Task: estimate the BLYP result for rhodochrosite (MnCO₃) in No. 167.
Answer: bulk modulus B<sub>0</sub> 89 GPa
Experiment gives MnCO3 (R-3c) a bulk modulus of 114 GPa (rhodochrosite, 300 K).

Q: What does r²SCANh give for Bi<sub>2</sub>MnTe<sub>4</sub> in R-3m?
A: The bulk modulus B<sub>0</sub> is 23 GPa.